Computed values

Calculations on a neutral vacant Si site (Vac_Si) (site 1 of 4) in CoNi3Si8 [C2/m] (36 atoms per supercell, pure elements as reference) with r²SCAN yield a ΔE_f of 1.16 eV.
Calculations on a neutral vacant O site (Vac_O) (site 3 of 4) in ordered Hf0.5Zr0.5O2 [Pc] (24 atoms per supercell, pure elements as reference) with GGA-PBE yield a ΔE_f of 6.04 eV.
Calculations on a neutral vacant Ag site (Vac_Ag) in LaAgF4 [R-3m] (24 atoms per supercell, pure elements as reference) with GGA-PBEsol yield a ΔE_f of 0.34 eV.
With r2SCAN+rVV10, we obtain for a neutral W-on-Mo antisite (W_Mo) (site 3 of 3) in WMo3SeTe7 [P3m1] (36 atoms per supercell, pure elements as reference) a ΔE_f of 0.54 eV.
With GGA-PBE, we obtain for a neutral P-on-Al antisite (P_Al) (next to 1 As and 3 P) in GaAl5AsP5 [Pmm2] (24 atoms per supercell, pure elements as reference) (remark: doubtful) a ΔE_f of 2.85 eV.
With PBE+D3, we obtain for a neutral vacant Ga site (Vac_Ga) (3-fold site) in Ga2CS [P3m1] (biaxially strained by +2% in the (0001) plane (ordered-cell indices), supercell of 36 atoms, chemical potentials of the pure elements) (remark: doubtful: it includes the strain energy of another functional's geometry) a ΔE_f of 4.30 eV.
With GGA-PBE, we obtain for a neutral vacant Sc site (Vac_Sc) (site 2 of 2) in Sc2GaAlO6 [R3] (40 atoms per supercell, pure elements as reference) (remark: doubtful: it includes the strain energy of another functional's geometry) a ΔE_f of 12.39 eV.
With GGA-PBE, we obtain for a neutral vacant La site (Vac_La) in LaScAl2O6 [Imm2] (40 atoms per supercell, pure elements as reference) a ΔE_f of 12.22 eV.
Calculations on a neutral Cd-on-Te antisite in zinc-blende CdTe [F-43m] (32-atom cell, Cd-rich) with GGA-PBE (remark: doubtful: it includes the strain energy of another functional's geometry) yield a ΔE_f of 2.39 eV.
With GGA-PBEsol, we obtain for a neutral vacant N site (Vac_N) (next to 4 Ge) in ordered Ge2.5Si0.5N4 [F-43m] (28 atoms per supercell, pure elements as reference) a ΔE_f of 2.36 eV.
Calculations on a neutral Ge interstitial (Ge_i) in ordered Si0.5Ge0.5 [P2_1/m] (Ge-rich limit, 64-atom supercell under +2% (001) biaxial strain ({110} of the parent cubic lattice)) with GGA-PBEsol (remark: doubtful) yield a ΔE_f of 3.07 eV.
Calculations on a neutral vacant vanadium site (Va_V) in TaNbVN3 [Amm2] (30 atoms per supercell, pure elements as reference) with r²SCAN (remark: doubtful: it includes the strain energy of another functional's geometry) yield a ΔE_f of 4.32 eV.
Calculations on a neutral Sb interstitial (Sb_i) in Ge2SbAsTe5 [P3m1] (36 atoms per supercell, pure elements as reference) with SevenNet-0 (machine-learned potential) (remark: doubtful: it includes the strain energy of another functional's geometry) yield a ΔE_f of 1.12 eV.
Calculations on a neutral In vacancy (site 1 of 4) in In2TeSe [Pmn21] (32-atom cell, from the pure elements) with r2SCAN+D3(BJ) (remark: doubtful) yield a ΔE_f of 2.22 eV.
Calculations on a neutral vacant Te site (Vac_Te) in beta-tin monotelluride (supercell of 32 atoms, under tin-rich conditions) with GGA-PBEsol (remark: doubtful) yield a ΔE_f of 1.40 eV.
Calculations on a neutral C interstitial (C_i) in TiMo6 [P-1] (supercell of 28 atoms, under titanium-rich conditions) with GGA-PBE (remark: doubtful: it includes the strain energy of another functional's geometry) yield a ΔE_f of 0.86 eV.